vdW-DF3-opt2 predicts that Y6In5Ga (Cmmm) has a density of states within about 0.4 eV of the Fermi energy of 0.618 states/eV per atom.

DFT-PBEsol gives MnFePt4Ga2 (P4/mmm, No. 123) a density of states within about 0.4 eV of the Fermi energy of 0.595 states/eV per atom, a spin polarization near EF of -53.10 % and a maximum site-projected spin moment of 3.686 μ_B.

DFT-PBEsol predicts that a neutral Ti vacancy (3-fold site) in Ti2MoC2Si (P-6m2) (48-atom cell) has a density of states within about 0.4 eV of the Fermi energy of 0.419 states/eV per atom.

DFT-r2SCAN predicts that Au replacing Rh (AuRh) in Rh2Pd13 (P-1, No. 2) (1-in-4 replacement) (remark: doubtful: the run may have ended in a false, metastable or unconverged electronic or spin state) has a density of states within about 0.4 eV of the Fermi energy of 1.607 states/eV per atom.

DFT-HSE06 predicts that MgIn7La4Pt2Li2 (P1) has a density of states within about 0.4 eV of the Fermi energy of 0.516 states/eV per atom.

r2SCAN+rVV10 predicts that Pb substituting for Ga in CaYRhGa (Amm2) (25% Pb) has a density of states within about 0.4 eV of the Fermi energy of 0.666 states/eV per atom.

DFT-PBEsol gives neutral Ga on the Al site (GaAl) (next to 4 N) in Ga6Al2N5As3 (P1, No. 1) (32-atom supercell) (remark: doubtful: it relaxed to a cell whose proportions differ from the given one's by over 8%) a density of states within about 0.4 eV of the Fermi energy of 0.072 states/eV per atom.

DFT-r2SCAN gives a neutral missing S atom (VS) in ZrPS (C2/m, No. 12) (30-atom supercell) a density of states within about 0.4 eV of the Fermi energy of 0.191 states/eV per atom.

DFT-r2SCAN predicts that Zr4FeNiAs2 (Pm, No. 6) has a density of states within about 0.4 eV of the Fermi energy of 0.721 states/eV per atom.

SOGGA11 gives a neutral missing Ag atom (VAg) in Ca2Pd3Ag (P6_3/mmc, No. 194) (36-atom supercell) a density of states within about 0.4 eV of the Fermi energy of 0.410 states/eV per atom.

BEEF-vdW predicts that As replacing Rh (AsRh) in WRh3 (P6_3/mmc, No. 194) (1-in-18 replacement) has a density of states within about 0.4 eV of the Fermi energy of 0.833 states/eV per atom.

r2SCAN+SOC predicts that Hg replacing Zn (HgZn) in SrPt2ZnIn (I-4m2, No. 119) (1-in-5 replacement) has a density of states within about 0.4 eV of the Fermi energy of 0.422 states/eV per atom.